1. C8H6Te2 [P21/c]: HSE06+D3 (remark: doubtful) hole mass (harmonic mean over directions) 1.512 m_e
2. monoclinic Cd₃Zn₂Se₃Te₂ [Cm, #8], under uniaxial strain of -2.25% in the [100] direction, other dimensions fixed: r²SCAN (remark: doubtful) hole mass (harmonic mean over directions) 0.439 m_e
3. CuZrPO5 [C2/c]: PBEsol (remark: doubtful) hole mass (harmonic mean over directions) 5.122 m_e
4. monoclinic MgGaF₅ [C2/c, #15], biaxial ε_∥ = -3.6%, (100) plane: r²SCAN hole mass (harmonic mean over directions) 3.610 m_e, energy relative to the unstrained cell 27.60 meV/atom, mean in-plane stress, positive in tension -10.68 GPa
5. thortveitite-type scandium disilicate, pressure: 7.5 GPa: PBEsol hole mass (harmonic mean over directions) 2.677 m_e
6. monoclinic Ga₂SeS [P2/m, #10], +0.5% axial strain in the [010] direction: AK13 hole mass (harmonic mean over directions) 0.804 m_e
7. tetragonal Hf₂FePtSb₂ [I4̄2d, #122], biaxial ε_∥ = -2.4%, (001) plane: PBEsol hole mass (harmonic mean over directions) 1.423 m_e, energy relative to the unstrained cell 20.82 meV/atom, mean in-plane stress, positive in tension -7.312 GPa
8. orthorhombic H₅NCl₂ [Imm2, #44], +5.4% [010]/[001] shear strain: LDA (remark: doubtful) hole mass (harmonic mean over directions) 1.924 m_e
9. triclinic C₅H₁₂Cl₂N₄OZn [P1̄, #2]: r2SCAN+D3(BJ) (remark: doubtful) hole mass (harmonic mean over directions) 4.835 m_e
10. rhombohedral Sc₆WO₁₂ [R3̄, #148], +1% axial strain in the [11̄00] direction: r²SCAN hole mass (harmonic mean over directions) 1.122 m_e, energy relative to the unstrained cell 0.570 meV/atom, uniaxial stress, positive in tension 1.817 GPa
11. tetragonal Ga₂Te₅ (digallium pentatelluride) [I4/m, #87], +2% axial strain in the [100] direction: MS-PBEl (remark: doubtful) hole mass (harmonic mean over directions) 0.422 m_e
12. monoclinic ScSbSe₃ [P2₁/m, #11], biaxial ε_∥ = -0.8%, (001) plane: r2SCAN+D3(BJ) hole mass (harmonic mean over directions) 0.595 m_e, energy relative to the unstrained cell 1.016 meV/atom, mean in-plane stress, positive in tension -0.784 GPa
13. tetragonal Sr₂LiAuO₄ [P4/mmm, #123]: MS-PBEl hole mass (harmonic mean over directions) 1.409 m_e
14. SrPbHf2O6 [Pmma], Pmma order with 67% unlike pairs: r²SCAN hole mass (harmonic mean over directions) 0.752 m_e, median energy of the optical transitions 7.622 eV, energy relative to the Imm2 order 0.577 meV/atom
15. InS [Pnnm]: PBEsol (remark: doubtful: it relaxed to a cell whose proportions differ from the given one's by over 8%) hole mass (harmonic mean over directions) 0.316 m_e
16. tetragonal Li₂CdGeS₄ [I4̄2m, #121]: r²SCAN (remark: doubtful) hole mass (harmonic mean over directions) 0.713 m_e
17. Na3TeF [Pm-3m], +0.5% biaxial strain in the (001) plane: r²SCAN (remark: doubtful) hole mass (harmonic mean over directions) 0.824 m_e
18. monoclinic C₁₅H₇Cl₂N₄O₂ [P2₁/c, #14]: LDA hole mass (harmonic mean over directions) 1.267 m_e
19. hexagonal SnHBr₃ [P6₃, #173]: MVS hole mass (harmonic mean over directions) 3.027 m_e
20. tetragonal Re₂AlGaSi₂ [I4̄m2, #119]: LAK (remark: doubtful) hole mass (harmonic mean over directions) 0.247 m_e
21. trigonal AlSnO₃ [P3̄1m, #162]: r²SCAN hole mass (harmonic mean over directions) 0.540 m_e, shear modulus (Hill average) 49.58 GPa, Young's modulus (Hill average) 130.3 GPa, elastic constant C11 255.1 GPa, elastic constant C12 82.26 GPa
22. tetragonal AlHfTaO₆ [P4₂nm, #102]: PBEsol hole mass (harmonic mean over directions) 1.901 m_e
23. trigonal TeP₂O₆F₂ [P3̄, #147]: r2SCAN+D3(BJ) hole mass (harmonic mean over directions) 2.870 m_e
24. ScOF [Pmmn]: HSE06+D3 (remark: doubtful) hole mass (harmonic mean over directions) 1.228 m_e